Calculated properties

At the r2SCAN+rVV10 level, anatase TiO2 with 1 In for Ti and 1 Cl for O in 16 formula units (lowest arrangement found, stress-free, space group Pm) (remark: not checked against measurements) shows an O character of the VBM of 0.94 and a Ti-projected weight of the conduction band edge of 0.97.
According to PBE0-D3(BJ)/SMD//B3LYP-D4, the aqueous cleavage of the Si-Si bond of SiH(OH)2-SiH3 (a cluster model of silicon) by water (helped by NH3) (3 further explicit waters, etchant at 1 mol/L, associative path) (remark: this method missed its lab check; the change with temperature is unreliable) has a log10(k_Eyring/s⁻¹) per bond at 80 °C with 1 mol/L etchant of 3.9.
At the rev-vdW-DF2//r2SCAN+rVV10 level, the reaction Ga(NH2)* + 2 F* → Ga vacancy + GaF2(NH2)(g) at a top Ga atom (originally bonded to 5 F) on GaF3(01-12) at its fivefold site (2.01 nm² cell) (remark: not checked against measurements) shows a desorption energy (E_des) of the etch product of 4.44 eV.
According to rev-vdW-DF2//r2SCAN+rVV10, the reaction In(CH3)2* → InCH3* + CH3* (decomposition of an adsorbed fragment; the group's CH3 moves to a surface Ge atom that is three or more bonds from its site, and its In atom bonds to a surface Ge atom that is two bonds from its site) at the two atoms of one dimer (Ge-In(CH3)2 and Ge-CH3) on otherwise clean Ge(001)-(2×1) surface (in-plane supercell area 2.56 nm²) (remark: not checked against measurements; the reference surface relaxed to a lower form) has an energy of reaction of -0.63 eV and a ΔE_r (product at best site found) of -0.92 eV.
At the rev-vdW-DF2 level, CH2CHCH2 adsorbed on Ni-terminated δ-Ni2Si(100) (axes b < a < c) precovered with 13.4 Si per nm² (slab cell with a surface area of 1.05 nm²) shows a net charge of the adsorbed species by Bader analysis of -1.75 e, a change in surface work function after adsorption of -0.48 eV and a largest harmonic frequency of the adsorbed species of 2975 cm^-1.
According to PBEsol ΔSCF on r2SCAN+rVV10 geometries, a C atom (in C5H7O2; bonded to 3 H and C; one of 2 alike) of reacted acetylacetone (enol) (split into C5H7O2 (on In) and H (on O)) on bare (111) surface of cubic bixbyite In2O3 (0.56 nm⁻² coverage) (remark: not checked against measurements; other products may be lower) has a C 1s core-level shift relative to C bonded to 3 H and C in gas-phase Hacac, averaged over 2 such atoms of -0.86 eV.
At the HSE06 level, Sb replacing N in AlN (charge +3, spin 3/2, about C3v symmetry, nucleus: Al with 3 N at 1.82 to 1.83 Å and 1 Sb at 2.55 Å, 2.55 Å from the atom with the most spin, mean of 3 alike) (remark: the ground state is unsure) shows an aluminum-27 nuclear quadrupole coupling eQV_zz/h of 22.4 MHz, a η_EFG of 0.01, a Voronoi atomic spin population ρ of 0.120 electrons, a l = 0 projected spin population in the atom's PAW sphere of -0.001 electrons, a p-orbital spin population in the atom's PAW sphere of 0.022 electrons and an atomic d spin population ρ_d (PAW sphere) of 0.018 electrons.
At the ωB97M-V/SMD//B3LYP-D4 level, the second transition-state structure of HF2⁻-induced Si-C bond rupture in aqueous Si(OH)3-CH3 (low-k OSG cluster) (no further explicit waters, etchant at 1 mol/L, associative path; at this point: Si-C breaks and H transfer) shows a Wiberg index of the scissile Si–C bond to the leaving group of 0.35, a net atomic charge of the silicon centre from intrinsic atomic orbitals of 1.89 e and an IAO partial charge of the leaving carbon atom of -0.96 e.
At the B3LYP-D4/C-PCM level, the aqueous cleavage of the Si-C bond of Si(OH)3-CH3 (a cluster model of a low-k organosilicate) by HF2⁻ (6 further explicit waters, etchant at 1 mol/L, associative path) (remark: this method missed its lab check) shows a Gibbs free energy increase at 25 °C between the two points that define the ωB97M-V barrier of 174.1 kJ/mol.
According to r2SCAN on HSE06 geometries, a pair made of interstitial Cu and a substitutional Ge atom in Si (defect charge 0, electron spin 1/2, point symmetry close to C_2v) (remark: probably depends on the cell's size) has a net spin magnetization summed over all Cu sites of 0.10 electrons, a net spin magnetization summed over all Ge sites of 0.01 electrons and a net spin magnetization summed over all Si sites of 0.89 electrons.
At the PBEsol on r2SCAN geometries level, one impact of a neutral 25 eV Xe atom on monolayer graphene in vacuum (normal incidence, impact line 1.10 Å from one top C atom and 1.11 Å from another top C atom, slab at 0 K, at peak force on the projectile) (remark: not checked against measurements; one trajectory, not a mean) shows a potential energy change ΔE_pot from the resting slab and far-off projectile of 8.88 eV.
At the LDA + Kubo-Greenwood on PBEsol geometries level, Ga randomly substituted for Si in TiSi2 (No. 70) (11.9 defects per 100 lattice sites, i.e. 18% of the Si sublattice, static lattice, directionally averaged) shows a residual electrical resistivity of 23.5 micro-ohm cm and a specific residual resistivity of the defects ρ_0/c of 2.0 μΩ cm per % of sites.